DFT results

Cd6S5Te [R3, No. 146] was studied in PET-OMat-S+D3(BJ) (machine-learned potential), where its atomic volume equals 26.6 Å3/atom.